crystal  symmetry  case  functional  remark  work function [eV]
TiAuAl  I4mm  (110) surface, 6.2 Å film  r2SCAN+rVV10  -  4.4
Hf5C4N  -  (100) film, about 11 Å thick ({310} on the underlying cubic axes), with O for the outermost C  r2SCAN  -  2.1
ZrRuSb  F-43m  (110) surface, 15.5 Å film  HSE06  -  3.9
tetragonal ScPdAuAg  I-4m2  (100)-oriented surface, 4.0 Å thick film  HSE06  -  4.4
tetragonal Ag8In  I4/mmm  (001)-oriented surface, 6.2 Å thick film  HSE06  -  4.1
RuCo2Al  -  (110) slab, ~8 Å thick, outermost Al replaced by Ga  HSEsol  doubtful  4.9
monoclinic V2Se3  C2/m  nanosheet, 2L  rev-vdW-DF2  -  5.2
MgIn2As2  -  (10-10) slab, slab thickness of about 10 Å, indexed in the ordered cell, In atoms nearest the surface replaced with Ga  WC  -  5.1
Ag2Cu4Al  R3m  (11-20) surface, 6.8 Å film  PBEsol  -  4.4
hexagonal Ba3RuN3  P6_3/m  (0001)-oriented surface, 5.5 Å thick film  HISS  -  2.3
rhombohedral Fe4Co3  R-3m  (0001)-oriented surface, 11.3 Å thick film  r2SCAN+rVV10  -  4.1
tetragonal MgZr4Rh5  P4/mmm  (110)-oriented surface, 9.2 Å thick film  r2SCAN  -  4.0